DFT results

Compound & Symmetry & System & Theory & Remark & Result & lab value \\
\hline
MoP2 & #12 & - & HISS & - & volume 14.1 Å³/atom & - \\
NiAl & #59 & - & MS-PBEl & doubtful: it includes the strain energy of another functional's geometry & energy relative to the CsCl type structure 76.93 meV/atom & - \\
OsRuSb4 & P2/m & - & DFT (r2SCAN) & - & mean distance from the Sb site to its 4 nearest neighbours 2.717 Å & - \\
rock-salt CdS & #225 & +3% biaxial strain in the (111) plane, other dimensions held & hybrid DFT (HSE06) & - & calculated smallest direct gap 2.191 eV & unstrained CdS (P63mc): band gap 2.42 eV (bulk) \\